Q: What does HSE06 give for monoclinic AgInHfTe<sub>3</sub> in P2<sub>1</sub>/m, No. 11?
A: The calculated smallest valence-to-conduction band separation at the same k-point is 0.60 eV, the calculated energy gap including spin-orbit interaction is 0.38 eV and the calculated direct gap E<sub>g</sub>,dir with spin-orbit coupling included is 0.53 eV.